DFT results

| crystal | symmetry | method | net magnetic moment μ [μB/atom] |
|---|---|---|---|
| MoLuO₄ | #15 | r²SCAN+U | 0.00 |